First-principles data

| Crystal | System | Method | Remark | Mean bond length of OH bound to 2 cations (at the polarization's positive face) [Å] | Mean Bader charge of OH bound to 2 cations (at the polarization's positive face) [e] | Mean bond length of OH bound to 3 cations (at the polarization's positive face) [Å] | Mean Bader charge of OH bound to 3 cations (at the polarization's positive face) [e] |
|---|---|---|---|---|---|---|---|
| a free-standing (111) film of 5 cation layers cut from polar orthorhombic (Pca21) ZrO2 | polar axis c, with 3 H2O taken up on each face and 1 × (H⁺ taken off on the positive face and H⁺ added on the negative face) per 46 Å² cell | r2SCAN+rVV10 | not checked against measurements | 2.21 | -0.70 | 2.32 | -0.71 |